Simulation summary

Task: estimate the ωB97M-V//ωB97X-D3(BJ) result for gaseous MoO2(NH2)⁻ (singlet, anion of: amidodioxomolybdenum).
Answer: singlet-to-triplet electronic energy change 0.27 eV

Task: estimate the B2GP-PLYP-D3(BJ)//ωB97X-D3(BJ) result for gaseous IrMeF3⁺ (singlet, cation of: trifluoro(methyl)iridium).
Answer: singlet-to-triplet electronic energy change 0.25 eV

Q: What does ωB97M-V//ωB97X-D3(BJ) give for gaseous Ti(NMe2)2(OH)⁻ (singlet, anion of: bis(dimethylamido)(hydroxo)titanium) (remark: a ground state's spin is unsure; spin-contaminated)?
A: The singlet-to-triplet electronic energy change is 0.01 eV.

Task: estimate the B2GP-PLYP-D3(BJ)//ωB97X-D3(BJ) result for gaseous Ru(CO)(PF3) (name: carbonyl(trifluorophosphine)ruthenium) (remark: a ground state's spin is unsure).
Answer: singlet-to-triplet electronic energy change 0.41 eV